Computed values

Task: estimate the OFR2 result for Hg8S6TeSe (Cm) (remark: doubtful: it includes the strain energy of another functional's geometry).
Answer: alloy formation enthalpy from the Pm parent compounds Hg4S3Te and Hg4S3Se 0.413 meV atom⁻¹